Simulation summary

TiCrCP in Pm; r2SCAN meta-GGA; theoretical Eg 0.00 eV
HfAl2SrO6 in Imm2; HSE06@PBE; theoretical Eg 5.94 eV
IrMoO5 in Pmma, +2.4% shear strain between [001] and [010]; DFT (PBEsol); theoretical Eg 0.00 eV
zeta-Nb2O5; r2SCAN meta-GGA; theoretical Eg 3.05 eV; vs measured: Nb2O5 (phase not stated): band gap 3.4 eV (approximate)